| crystal | space group | measured | theory | remark | result |
|---|---|---|---|---|---|
| BaCo₄Pt₂ | P3̄ | - | r²SCAN | the magnetic order is undecided | largest atom-resolved magnetic moment 2.02 μB; magnetisation μ_0M 0.69 T; magnitude of the spin polarisation P at the Fermi energy 56 %; energy by which FM order is favored over the best competing order 0.0 meV per magnetic atom |
| Y₃RuSb₆ | P1 | - | r2SCAN+rVV10 | the magnetic order is undecided | largest atom-resolved magnetic moment 0.24 μB; magnetisation μ_0M 0.00 T; magnitude of the spin polarisation P at the Fermi energy 0.00 %; energy by which FM order is favored over the best competing order 1 meV per magnetic atom |
| Cr₂RuSb₆ | Pnnm | - | r2SCAN+rVV10 | - | largest atom-resolved magnetic moment 2.97 μB; magnetisation μ_0M 0.00 T; magnitude of the spin polarisation P at the Fermi energy 0.00 %; energy by which FM order is favored over the best competing order -76 meV per magnetic atom |
| NiFe2O4 | Cm | NiFe2O4 (Fd-3m): ordered moment = 4.73 μB (for Fe, octahedral site, neutron diffraction); NiFe2O4 (spinel, Fd-3m): saturation magnetisation = 0.339 T (298 K) | r2SCAN+U | - | largest atom-resolved magnetic moment 3.96 μB; magnetisation μ_0M 0.00 T |
| Mn₂Co₄GeP | P4/mmm | - | r²SCAN | - | largest atom-resolved magnetic moment 3.33 μB; magnetisation μ_0M 1.43 T; magnitude of the spin polarisation P at the Fermi energy 100 %; energy by which FM order is favored over the best competing order 203 meV per magnetic atom |
| Cu₅MoO₄ | P1̄ | - | r²SCAN | - | largest atom-resolved magnetic moment 0.66 μB; magnetisation μ_0M 0.00 T; magnitude of the spin polarisation P at the Fermi energy 0.00 %; energy by which FM order is favored over the best competing order -14 meV per magnetic atom |
| TaFe₂AlC₂ | P6₃/mmc | - | r²SCAN | - | largest atom-resolved magnetic moment 1.33 μB; magnetisation μ_0M 0.00 T; magnitude of the spin polarisation P at the Fermi energy 0.00 %; energy by which FM order is favored over the best competing order -45 meV per magnetic atom |
| Mg3RuO5 | C2/m | - | r²SCAN | - | largest atom-resolved magnetic moment 1.21 μB; magnetisation μ_0M 0.00 T; energy by which FM order is favored over the best competing order -5 meV per magnetic atom |
| Mo₃Fe₄Si₄ | Immm | - | r²SCAN | - | largest atom-resolved magnetic moment 2.30 μB; magnetisation μ_0M 0.00 T; magnitude of the spin polarisation P at the Fermi energy 0.00 %; energy by which FM order is favored over the best competing order -36.8 meV per magnetic atom |
| Mn₃Al₂SiO₁₀(OH)₂ | Pm | - | r2SCAN+rVV10 | - | largest atom-resolved magnetic moment 2.42 μB; magnetisation μ_0M 0.00 T; energy by which FM order is favored over the best competing order -16 meV per magnetic atom |
| zinc-blende MnSe | F-43m | - | r2SCAN+rVV10 | - | largest atom-resolved magnetic moment 4.22 μB; magnetisation μ_0M 0.00 T; energy by which FM order is favored over the best competing order -148.8 meV per magnetic atom |
| MnCH3PO3·H2O | Pnma | - | r2SCAN+rVV10 | - | largest atom-resolved magnetic moment 4.18 μB; magnetisation μ_0M 0.00 T; energy by which FM order is favored over the best competing order -14 meV per magnetic atom |
| Hf₂MnIn | P4/mmm | - | r²SCAN | - | largest atom-resolved magnetic moment 0.23 μB; magnetisation μ_0M 0.00 T; magnitude of the spin polarisation P at the Fermi energy 0.00 %; energy by which FM order is favored over the best competing order -55 meV per magnetic atom |
| ThFe | I4₁/amd | - | r²SCAN | - | largest atom-resolved magnetic moment 2.36 μB; magnetisation μ_0M 0.00 T; magnitude of the spin polarisation P at the Fermi energy 0.00 %; energy by which FM order is favored over the best competing order -23.1 meV per magnetic atom |
| BaNiC | P3̄m1 | - | r²SCAN | the magnetic order is undecided | largest atom-resolved magnetic moment 0.90 μB; magnetisation μ_0M 0.03 T; magnitude of the spin polarisation P at the Fermi energy 28 % |
| IrV₂O₆ | P321 | - | r²SCAN | - | largest atom-resolved magnetic moment 0.66 μB; magnetisation μ_0M 0.13 T; magnitude of the spin polarisation P at the Fermi energy 100 %; energy by which FM order is favored over the best competing order 20 meV per magnetic atom |
| Sn₂VO₅ | Pc | - | r2SCAN+U+rVV10 | - | largest atom-resolved magnetic moment 1.49 μB; magnetisation μ_0M 0.00 T; energy by which FM order is favored over the best competing order -3 meV per magnetic atom |
| AlMo₃O₆ | R32 | - | r²SCAN | the magnetic order is undecided | largest atom-resolved magnetic moment 0.46 μB; magnetisation μ_0M 0.00 T; magnitude of the spin polarisation P at the Fermi energy 6 %; energy by which FM order is favored over the best competing order -3 meV per magnetic atom |
| CsCoFeO₄ | Pna2₁ | - | HSE06 | - | largest atom-resolved magnetic moment 3.61 μB; magnetisation μ_0M 0.00 T |
| Y2CoVN4 | P21/c | - | r²SCAN | - | largest atom-resolved magnetic moment 1.55 μB; magnetisation μ_0M 0.00 T; magnitude of the spin polarisation P at the Fermi energy 0.00 %; energy by which FM order is favored over the best competing order -5 meV per magnetic atom |
| VMoS₄F | P1̄ | - | r2SCAN+rVV10 | the magnetic order is undecided | largest atom-resolved magnetic moment 1.21 μB; magnetisation μ_0M 0.14 T |
| Ba₂MnTaO₆ | P4₂/mmc | - | r²SCAN | - | largest atom-resolved magnetic moment 3.44 μB; magnetisation μ_0M 0.35 T; magnitude of the spin polarisation P at the Fermi energy 100 %; energy by which FM order is favored over the best competing order 28 meV per magnetic atom |
| MnPt₂ | P4/mmm | - | r²SCAN | - | largest atom-resolved magnetic moment 3.95 μB; magnetisation μ_0M 0.00 T; magnitude of the spin polarisation P at the Fermi energy 0.00 %; energy by which FM order is favored over the best competing order -235 meV per magnetic atom |
| Y₅C₃P | Cmcm | - | r²SCAN | the magnetic order is undecided | largest atom-resolved magnetic moment 0.11 μB; magnetisation μ_0M 0.07 T; magnitude of the spin polarisation P at the Fermi energy 59 % |